Computed values

PET-OMAD-S (machine-learned potential) gives NbAg4 in I4/m (-1% biaxial strain in the (001) plane) a minimum optical phonon frequency ω_min at the Γ point (imaginary modes negative) of 120.4 cm^-1.